compound	system	method	remark	mixing enthalpy ΔH_mix with respect to InSbSeTe₂ and InSbSTe₂ in the same 2D structure [meV atom⁻¹]
In₃Sb₃SeS₂Te₆	2D slab	DFT-HSE06	doubtful: it includes the strain energy of another functional's geometry	-0.630
In₃Sb₃Se₂STe₆	2D slab	r²SCAN+D4	doubtful: it includes the strain energy of another functional's geometry	-0.692